Simulation summary

Crystal, Space group, System, Theory, Remark, Result
BaBeSbH, "P3m1, no. 156", -, HSE06, -, calculated smallest direct gap 2.688 eV
L12 HfPt3, "Pm-3m, no. 221", -1.5% (001) biaxial strain, r²SCAN+D3(BJ)-ATM+SOC, -, "density of states within about 0.2 eV of the Fermi level 0.053 states/eV per atom; energy relative to the unstrained cell 9.327 meV/atom; mean in-plane stress, positive in tension -6.446 GPa"
In5P4Sb, "Imm2, no. 44", -, r²SCAN, without LO-TO splitting, highest zone-center phonon 331 cm⁻¹
intermetallic Ta3Rh, "Fm-3m, no. 225", -, r²SCAN, -, formation energy -0.23 eV per atom